* orthorhombic TlSrVO4 (P2_12_12_1): r2SCAN meta-GGA effective electron mass in the a direction 2.9 m0, electron effective mass along the b axis 3.9 m0, electron effective mass along c 6.2 m0